| formula | space group | case | experiment | method | remark | result |
|---|---|---|---|---|---|---|
| polar orthorhombic (Pca21) HfO2 with Si on 3.12% of the cation sites and uncompensated vacancies on 1.56% of the O sites | - | stress-free, one quasi-random Hf31SiO63 cell, uniform polarization reversal through the tetragonal structure | - | r2SCAN+rVV10 | not checked against measurements | activation barrier for ferroelectric switching 53.7 meV per formula unit; ΔE(reversed − initial), same dopant site occupancy 13.8 meV per formula unit; spontaneous polarisation along c, taken as half the switched charge 50.3 μC/cm² |
| the transition state in the aqueous oxidation of the Si-Ge bond of SiH2(GeH3)-GeH3 (a cluster model of SiGe) by H2SO5 | - | 3 further explicit waters, etchant at 1 mol/L, its parts already together, one-step oxidation; at this point: Si-O forms, Ge-O forms, Si-Ge breaks, O-O breaks and 2 H transfers | - | B3LYP-D4/C-PCM | - | length of the Si–Ge bond to the leaving group 2.490 Å; magnitude of the imaginary frequency ν‡ 573 cm⁻¹; length of the forming Si–O bond 2.071 Å; attack angle relative to the bond to the leaving group 72 deg |
| I atom loss from gaseous LaCl2I to form LaCl2 | - | - | - | ωB97M-V//ωB97X-D3(BJ) | not checked against measurements; includes a large, rough spin-orbit shift | BDE(0 K) 3.86 eV |
| zinc-blende indium monophosphide | F-43m, #216 | point defect Au_{In}, net spin 3 μB at charge +1 and 2 μB at charge 0 | InP (F-43m): defect level below the conduction band = 0.55 eV (for Au, donor, substitutional, DLTS), defect level below the conduction band = 0.55 eV (for Au, donor, isolated substitutional, DLTS) | HSE06 | the spin is unsure | trap level Et − Ev (+1/0) 0.05 eV; trap depth Ec − Et (+1/0) 1.30 eV |
| amorphous indium gallium zinc oxide with an atomic ratio of In:Ga:Zn = 2:1:1 | - | O atom (neighbours Ga at 1.85 Å (which has 4 O), Ga at 1.97 Å (5 O), In at 2.13 Å (6 O); 2.36 Å from the defect) at an O vacancy holding one H (charge +1; as H on metal; the missing O was bonded to 2 Ga and 1 Zn; nearest metals Ga at 1.9 Å, Zn at 1.9 Å, Ga at 2.4 Å, Ga at 2.4 Å and Ga at 3.4 Å) | - | HSE06 ΔSCF on r2SCAN geometries | not checked against measurements; a learned potential made the glass; without the cell's charged background, about 0.2 eV higher per unit of positive charge | ΔBE(O 1s) relative to the O mean in the defect-free film 0.32 eV |
| an isolated pair of neutral Ti and Br atoms | - | lowest electronic state found, spin-unrestricted | - | scalar-relativistic MP2 | unlike r2SCAN's | number of unpaired electrons (nα − nβ) at r = 1 Å 1; number of unpaired electrons (nα − nβ) at r = 2 Å 1 |
| Nb5Pd4As4 | I4/m, #87 | r2SCAN structure | - | HSE06 + Boltzmann transport with a constant mean free path | the same calculation in r2SCAN missed its lab check | ordinary low-field Hall coefficient RH for B ∥ a at 295 K (negative for electrons) 1.84 ×10⁻¹⁰ m³/C; low-field ordinary Hall coefficient RH at 295 K for B ∥ c 10.4 ×10⁻¹⁰ m³/C; ordinary Hall coefficient R0 in the weak-field limit at 295 K, averaged over directions (negative for electron-like carriers) 4.68 ×10⁻¹⁰ m³/C |
| pristine surface of amorphous InGaZnO4 | - | I atom (bonded to Si, and to Ga of the surface) of intact adsorbed SiH2I2, coverage 0.86 per nm² | - | r2SCAN on r2SCAN+rVV10 geometries | one small patch, and a learned potential made the glass; at best metastable, as a reacted form is lower | Bader effective charge of iodine in the ground state -0.47 e; net Bader charge of the core-ionized iodine atom, core-hole charge included 0.10 e; increase in the adsorbate's Bader electron population with the core hole (an overestimate of the charge transfer) 0.27 |
| the intermediate in the aqueous cleavage of the Si-O bond of Si(OH)2-O in the ring Si(OH)2O(Si(OH)2O) (a cluster model of strained SiO2) by acid hydrolysis with H3O⁺ | - | 3 further explicit waters, etchant at 1 mol/L, associative path; at this point: adduct | - | B3LYP-D4/C-PCM | - | length of the Si–O bond to the leaving group 1.726 Å |
| SiC (carborundum) | P6_3mc, #186 | glide on (0001) with slip vector 1/3[-1100], 4H polytype, in the glide set, with 2×10²⁰ free electrons per cm³ | - | LDA on r2SCAN geometries | not checked against measurements | unstable stacking fault energy γ_usf with relaxation only normal to the slip plane 3079 mJ/m²; γ-surface energy at the full slip vector, atoms relaxed only perpendicular to the slip plane 1.7 mJ/m² |
| bare Ru(0001) as against amorphous SiO2 with 4.1 × 10¹⁴ OH/cm² | - | initial uptake of bis(2,4-dimethylpentadienyl)ruthenium after the inhibitor acetylacetone (enol) (100 Pa; a full layer wherever it stays), precursor at 10 Pa | - | transition-state theory on rev-vdW-DF2//r2SCAN+rVV10 (no better than guessing on published processes) | this method missed its lab check on sticking probabilities; first steps on ideal surfaces, not a film's selectivity; one patch of a glass that a learned potential made; the slab has a lower form; this approach missed its lab check on selectivity; uptake on Ru(0001) may be too high; uptake on SiO2 is rough | log10(R_Ru(0001)/R_SiO2) for uptake at 150 °C -1.3; log10(R_Ru(0001)/R_SiO2) for uptake at 250 °C -1.7; log10(R_Ru(0001)/R_SiO2) for uptake at 350 °C -1.6 |
| decomposition of adsorbed Co(CO)3 to adsorbed Co(CO)2 and adsorbed CO on Co/Si-terminated CoSi2(110) | - | - | - | harmonic transition-state theory on rev-vdW-DF2 | this method missed its lab check on barriers | log10 k_fwd (s⁻¹) at 200 °C 9.8; log10 k_fwd (s⁻¹) at 300 °C 10.4; log10 k_fwd (s⁻¹) at 400 °C 10.8; log10 kb (s⁻¹ per site, unit coverages) at 300 °C 7.3 |
| NiCl2 + SiCl3 → NiCl + SiCl4 reaction with all species adsorbed on Ni/Si-terminated NiSi(111) | - | - | - | harmonic transition-state theory on r2SCAN+rVV10//rev-vdW-DF2 | the same calculation in rev-vdW-DF2 missed its lab check on barriers; further bonds break past the saddle | log10 kb (s⁻¹ per site, unit coverages) at 300 °C 13.1 |
| N on S's site beside N on S's site in the same plane in free-standing monolayer 2H-MoS2 | - | - | - | r2SCAN+rVV10 | not checked against measurements | pairing energy for neutral pair from neutral constituents (energy released on pairing) 0.20 eV |
| Mg-substituted Pbca HfO2 (antipolar orthorhombic), Mg/(all cations) = 3.12%, compensating O vacancy site fraction = 1.56% | - | clamped to the polar phase's (001) plane at -1% biaxial strain, in its own lowest orientation, one quasi-random Hf31MgO63 cell | - | r2SCAN+rVV10 | - | effective coordination number of magnesium 5.9; average length of bonds to Mg 2.118 Å; effective coordination number of hafnium 6.8; average length of bonds to Hf 2.124 Å; effective coordination number of oxygen 3.4; average length of bonds to O 2.122 Å |
| SiF⁻ + NCO channel of dissociative attachment to SiF(NCO) in the gas phase | - | - | - | CCSD(T)//ωB97X-D3(BJ) | not checked against measurements | 0 K thermochemical threshold energy 4.11 eV |
| polar orthorhombic hafnium(IV) oxide | Pca2_1, #29 | point defect Si_{Hf}, charge +1, spin 1/2, about C1 symmetry, nucleus: O with 1 Si at 1.78 Å and 2 Hf at 2.48 to 2.72 Å, with the most spin | - | HSE06 | the electron may be partly the host's own | ¹⁷O isotropic hyperfine coupling constant -50.9 MHz; anisotropic part b of the ¹⁷O hyperfine interaction (A∥ = a_iso + 2b) -113 MHz; nuclear quadrupole coupling constant of ¹⁷O -11.1 MHz; η_EFG 0.78; site spin magnetisation (Voronoi-cell integration) 0.726 electrons; s-projected spin magnetization within the atom's PAW sphere 0.012 electrons |
| AlN(10-10) (clean surface) | - | etch step *AlBr + HBr(g) → *AlBr-Br + H (on 1 N) (HBr splitting its H-Br bond; once the site has reacted with 1 HBr), 0.93 nm² cell | - | RPBE//r2SCAN+rVV10 | not checked against measurements; a barrierless path may exist | activation barrier (from an intermediate) 0.22 eV; TS energy relative to isolated reactants -0.21 eV |
| (101) face of alpha-cristobalite SiO2 carrying 4.9 hydroxyls per square nanometre as single silanols | - | C atom (in a molecule with no bond to the surface; bonded to H, N and C; one of 2 alike) of intact adsorbed pyrrole, coverage 0.61 per nm² | - | r2SCAN+rVV10 | - | C–H bond length 1.08 Å; C–N bond length 1.37 Å; C-C bond distance 1.38 Å; height z (z = 0 at the top heavy atom of the adsorbate-free surface) 2.3 Å |
| a 5-layer stack of WSe2 in AbA BcB AbA BcB AbA stacking | - | sites lettered from the bottom, anions in capitals | - | LDA | not checked against measurements; the LDA lacks long-range dispersion | interlayer adhesion energy per interface 12.45 meV Å⁻² |
| amorphous Al2O3 with 7.2 OH per nm² | - | reaction O-H* + Ru(EtCp)(NC4H4) → O-Ru(NC4H4)* + EtCpH (Ru(EtCp)(NC4H4) = (ethylcyclopentadienyl)(pyrrolyl)ruthenium), 1.11 nm² cell | - | optB88-vdW//r2SCAN+rVV10 | not checked against measurements; one patch of a glass that a learned potential made; the slab has a lower form | E(adsorbed products) − E(separated reactants) -0.18 eV; reaction energy between isolated reactants and isolated products 1.63 eV; reaction energy from the separated reactants to the separated products, with the surface annealed 1.28 eV; E_des of the gaseous product 1.80 eV |
| bare Ru(0001) | - | reaction Ru(tmm)(CO)3 → Ru(tmm)(CO)2* + CO* (Ru(tmm)(CO)3 = tricarbonyl(trimethylenemethane)ruthenium) at a full inhibitor layer of methanethiol (bound by MeSH → CH3S* + ½ H2; 6.3 per nm²), 1.57 nm² cell, gas at 10 Pa | - | transition-state theory on rev-vdW-DF2//r2SCAN+rVV10 | not checked against measurements; a spectator ligand has slipped on or left its metal; from a constrained structure, not a true saddle; the inhibitors move aside, over an unknown barrier; the top may be a constrained point on the way into the layer; with estimated vibrations | decadic logarithm of the reverse reaction rate constant, k in s⁻¹, at 250 °C 0.2 |
| amorphous In-Zn oxide (In:Zn = 1:5) | - | In atom (neighbours O at 2.16, 2.17, 2.17 and 2.23 Å; H at 1.76 Å; nearest metal Zn at 3.05 Å; 1.76 Å from the defect) at an O vacancy holding two H (charge +2; as one H on metal and a hydroxyl; the missing O was bonded to 3 In; nearest metals In at 2.1 Å, In at 2.2 Å, In at 2.9 Å, Zn at 3.5 Å and In at 3.6 Å) | - | r2SCAN | not checked against measurements; a learned potential made the glass; without the cell's charged background, about 0.2 eV higher per unit of positive charge; with the core hole its sign may differ | initial-state contribution to the In 1s binding energy shift from the average over In atoms in the defect-free film 0.25 eV; In 1s binding energy shift in the initial-state approximation, relative to the same atom without the defect -0.01 eV |
| adsorbed Cu cluster of size n = 6 on Mo(110) | - | unreacted with the surface | - | r2SCAN+rVV10 | this method missed its lab check | energy of the heaped or upright form less the flat-lying form 1.05 eV |
| tetragonal (P42/nmc) Hf0.5Zr0.5O2 with Ca on 9.38% of the cation sites and compensating vacancies on 4.69% of the O sites | - | stress-free, one quasi-random Zr15Hf14Ca3O61 cell | - | LDA | not checked against measurements; the tetragonal cell is distorted, and is tetragonal only on average; nearer to cubic than to tetragonal | min(apc, bpc, cpc) 5.054 Å; intermediate pseudocubic lattice constant 5.068 Å; longest pseudocubic lattice constant 5.076 Å |
| Si (elemental silicon) | Fd-3m, #227 | Si knock-on, bonded to 4 Si, 144-atom cell at 0 K, kicked along [-0.17 -0.23 1], 39° from pointing at a bonded neighbour, on a line that passes 1.5 Å from the Si atom 1.8 Å ahead, one trajectory after a recoil of 20.6 eV | - | r2SCAN molecular dynamics | - | distance of the primary knock-on atom (PKA) from its initial position at 3.81 fs 0.45 Å; distance of the primary knock-on atom (PKA) from its initial position at 4.79 fs 0.56 Å; distance of the primary knock-on atom (PKA) from its initial position at 7.89 fs 0.89 Å; distance of the primary knock-on atom (PKA) from its initial position at 11.34 fs 1.22 Å; distance of the primary knock-on atom (PKA) from its initial position at 16.41 fs 1.65 Å; distance of the primary knock-on atom (PKA) from its initial position at 24.32 fs 2.30 Å |
| amorphous indium gallium zinc oxide with an atomic ratio of In:Ga:Zn = 4:1:1 | - | Zn atom (bonded to 3 O; to 4 O without the defect; 1.71 Å from the defect) at an O vacancy holding one H (charge -1; as H on metal; the missing O was bonded to 1 In and 2 Ga; nearest metals Zn at 1.7 Å, In at 1.8 Å, In at 2.3 Å, In at 2.4 Å and Ga at 3.5 Å) | - | LAK on r2SCAN geometries | such values missed their lab check; a learned potential made the glass; metals trap two of the electrons, and in HSE06 such forms are almost never as stable as charge +1 | C_Q(⁶⁷Zn) -14.5 MHz |
| beta-trisilicon tetranitride | - | C_{N}–C_{Si} pair, charge +2, spin 1/2, on the N site with 3 Si at a mean 1.73 Å, about Cs symmetry, nucleus: Si with 4 N at 1.71 to 1.74 Å, 2.78 Å from the atom with the most spin, mean of 2 alike | - | r2SCAN on HSE06 geometries | - | site spin magnetisation (Voronoi-cell integration) 0.022 electrons |
| HI* → H* + I* on hexagonal MoSi2(10-11) (Si-terminated) | - | - | - | optB88-vdW//rev-vdW-DF2 | not checked against measurements; the surface itself rearranges | reaction energy with each species adsorbed separately -1.66 eV |
| α-germanium(II) telluride | R3m, #160 | point defect Zn_{Ge} | - | r2SCAN+rVV10 | - | QTAIM charge of the Zn atom with the defect in the 0 charge state 0.57 e |
| HfCp2Me2 adsorbed on amorphous Si2N2O with 1.7 NH2, 3.4 OH and 3.4 NH per nm² | - | coverage 0.85 per nm², intact | - | r2SCAN+rVV10 | not checked against measurements; one small patch, and a learned potential made the glass; the surface is metastable, as it has a lower form | electronic adsorption energy ΔE_ads, exothermic negative -0.90 eV |
| pristine (100) surface of TiN | - | reaction [C2H5O]* + HfCl4 → Cl* + [C2H5O]HfCl3 at a full inhibitor layer of ethanol (bound by EtOH → C2H5O* + ½ H2; 6.7 per nm²), less one molecule per cell,, 1.78 nm² cell, gas at 10 Pa | - | transition-state theory on rev-vdW-DF2//r2SCAN+rVV10 | not checked against measurements; in the adsorbed product the ligand only bridges to the surface; with estimated vibrations | activation energy from the local Arrhenius slope for gaseous product desorption at 250 °C 1.10 eV; log10 k_des (k_des in s⁻¹) for the gaseous product at 250 °C 8.2 |